First-principles data

According to HSE06 hybrid DFT, Rb3Bi3US8 in R-3m has a theoretical bandgap energy of 2.22 eV. According to HSE06 hybrid DFT, Ba3UZrS6 (barium uranium zirconium sulfide) in R-3c, no. 167 has a theoretical bandgap energy of 0.61 eV. At the r2SCAN+rVV10 level, C15H13N3O5 in P-1, no. 2 shows a theoretical bandgap energy of 1.95 eV. At the HSE06 hybrid DFT level, LiCuAl2S4 (lithium copper aluminum sulfide) in I-4, no. 82 shows a theoretical bandgap energy of 3.62 eV.